crystal; method; remark; log10 of the desorption rate constant in s⁻¹ (200 °C); log10 of the desorption rate constant in s⁻¹ (300 °C); log10 of the desorption rate constant in s⁻¹ (400 °C)
adsorbed MoOI on Si-terminated Mo3Si(110); detailed balance with unit sticking on optB88-vdW//rev-vdW-DF2; the same calculation in rev-vdW-DF2 missed its lab check on binding energies; -37.6; -27.8; -21.0